First-principles data

Calculations on Ca2Ni (Pnma, No. 62) with LDA (remark: doubtful: it includes the strain energy of another functional's geometry) yield an enthalpy of formation of -0.1 eV per atom. Calculations on Re substituting for Si in BaSi2 (P4332) (1 in 16) with r2SCAN yield a substitution energy E_sub of 1.8 eV. Calculations on copper-site tantalum in delafossite copper(I) aluminate (R-3m, No. 166) (25% Ta) with PBEsol+SOC (remark: doubtful: the moment doesn't fit the electron count, so bands are partly filled on this k-mesh) yield a net μ_spin per cell of 1.271 Bohr magnetons, a largest single-site spin moment (m_max) of 0.530 Bohr magnetons and a maximum absolute local orbital moment of 0.041 Bohr magnetons. With optPBE-vdW, we obtain for AgCu2SnSe4 (I-42m, No. 121) a density of states N(E) averaged over approximately EF ± 0.4 eV of 0.524 states/eV per atom.